DFT results

Ta2Ti2ZnCu2O12 (Pnnn) was studied in r2SCAN+U, where its density ρ equals 6.74 g/cc and its formation energy with respect to competing phases equals 26 meV atom⁻¹.

Within r2SCAN+rVV10, ferrielectric InCuP2S6 is found to have a density ρ of 3.41 g/cc, a formation energy with respect to competing phases of 1 meV atom⁻¹ and a cohesion energy of 3.69 eV/atom.

NbZr6S8 (Fm-3m) was studied in r²SCAN, where its density ρ equals 5.37 g/cc, its formation energy with respect to competing phases equals 182 meV atom⁻¹, its cohesion energy equals 5.86 eV/atom and its density of states at the Fermi energy equals 0.54 per eV per atom.

Within GGA-PBEsol, Ga5Cu3Y2 (P4mm) is found to have a density ρ of 7.05 g/cc, a formation energy with respect to competing phases of 38 meV atom⁻¹ and a density of states at the Fermi energy of 0.35 per eV per atom.

Within r²SCAN, InSr2 (Pnma) is found to have a density ρ of 4.08 g/cc, a formation energy with respect to competing phases of 7 meV atom⁻¹, a cohesion energy of 2.42 eV/atom and a density of states at the Fermi energy of 0.92 per eV per atom.

Within r²SCAN, CoBe6 (R-3) is found to have a density ρ of 3.25 g/cc, a cohesion energy of 3.99 eV/atom and a density of states at the Fermi energy of 0.233 per eV per atom.

Pt2YNa (Fm-3m) was studied in r²SCAN, where its density ρ equals 10.79 g/cc, its cohesion energy equals 4.92 eV/atom and its density of states at the Fermi energy equals 0.267 per eV per atom.

Within r2SCAN+rVV10, MoB2S4 (R3m) is found to have a density ρ of 3.75 g/cc, a formation energy with respect to competing phases of 13 meV atom⁻¹ and a cohesion energy of 5.11 eV/atom.

Mg2Si5O12 (P2/c) was studied in r²SCAN, where its density ρ equals 2.93 g/cc, its formation energy with respect to competing phases equals 42 meV atom⁻¹ and its cohesion energy equals 6.21 eV/atom.

Mg13GeO12 (R-3m) was studied in r²SCAN, where its density ρ equals 3.73 g/cc, its formation energy with respect to competing phases equals 34 meV atom⁻¹, its cohesion energy equals 5.05 eV/atom and its density of states at the Fermi energy equals 0.02 per eV per atom.

Within r²SCAN, Ga3Ni8Ti (Pmma) is found to have a density ρ of 8.78 g/cc, a formation energy with respect to competing phases of 11 meV atom⁻¹, a cohesion energy of 4.59 eV/atom and a density of states at the Fermi energy of 0.45 per eV per atom.

Ni3B2O6 (P6/m) (NSP calculation) was studied in r2SCAN+U, where its density ρ equals 2.82 g/cc.

Within r²SCAN, Ru2BaH6 (Fd-3m) is found to have a density ρ of 6.65 g/cc and a cohesion energy of 3.50 eV/atom.

Within r²SCAN, Mg6Ga2N (P4/mmm) is found to have a density ρ of 3.18 g/cc, a formation energy with respect to competing phases of 48 meV atom⁻¹, a cohesion energy of 2.62 eV/atom and a density of states at the Fermi energy of 0.28 per eV per atom.

Rh3Mg2Si (R-3m) was studied in r²SCAN, where its density ρ equals 7.00 g/cc, its formation energy with respect to competing phases equals 166 meV atom⁻¹, its cohesion energy equals 4.67 eV/atom and its density of states at the Fermi energy equals 0.60 per eV per atom.

Within r²SCAN, SnTi4PbSr2O12 (Imm2) is found to have a density ρ of 5.56 g/cc, a formation energy with respect to competing phases of 25 meV atom⁻¹ and a cohesion energy of 6.11 eV/atom.

Within r2SCAN+rVV10, Hg3SbO2F6 (R-3m) is found to have a density ρ of 7.60 g/cc, a formation energy with respect to competing phases of 105 meV atom⁻¹, a cohesion energy of 2.93 eV/atom and a density of states at the Fermi energy of 0.10 per eV per atom.

Ti6Sc2Li5C3 (R-3m) was studied in GGA-PBEsol, where its density ρ equals 2.82 g/cc, its formation energy with respect to competing phases equals 36 meV atom⁻¹ and its density of states at the Fermi energy equals 0.75 per eV per atom.

Within r²SCAN, Sc2Ba3S6 (R-3c) is found to have a density ρ of 4.05 g/cc, a formation energy with respect to competing phases of -27 meV atom⁻¹ and a cohesion energy of 5.28 eV/atom.

W7Sc8Gd8TeO48 (P1) was studied in r²SCAN, where its density ρ equals 7.07 g/cc, its formation energy with respect to competing phases equals 31 meV atom⁻¹ and its cohesion energy equals 6.75 eV/atom.

Sc2GaAl5 (P4/mmm) was studied in r2SCAN+rVV10, where its density ρ equals 3.63 g/cc, its formation energy with respect to competing phases equals 0 meV atom⁻¹, its cohesion energy equals 4.27 eV/atom and its density of states at the Fermi energy equals 0.30 per eV per atom.

Within r²SCAN, Al7Fe3N10 (R3m) is found to have a density ρ of 3.89 g/cc, a formation energy with respect to competing phases of 17 meV atom⁻¹ and a cohesion energy of 5.52 eV/atom.

Within r2SCAN+U, hollandite TiO2 (I4/m) is found to have a density ρ of 3.43 g/cc and a formation energy with respect to competing phases of 65 meV atom⁻¹. Measurements on it find a density of 3.46 g/cm³ (hollandite TiO2(H)).

Nb8V2Tc4O7 (P4/mmm) was studied in r²SCAN, where its density ρ equals 8.24 g/cc, its formation energy with respect to competing phases equals 57 meV atom⁻¹, its cohesion energy equals 6.62 eV/atom and its density of states at the Fermi energy equals 0.41 per eV per atom.